DFT results

r2SCAN+rVV10 run on tetragonal Y3Sb (P4_2/n) finished: electrons outside the atoms per formula unit = 0.03
r2SCAN+rVV10 run on tetragonal MnSn2Cl6 (P4_2/mnm), tin-119 Mössbauer spectra finished: isomer shift against CaSnO3 or SnO2 (Sn) = 4.38 mm/s, quadrupole splitting (Sn) = 0.19 mm/s, field gradient Vzz (Sn) = -2.27 ×10²¹ V/m², field gradient's asymmetry (Sn) = 0.48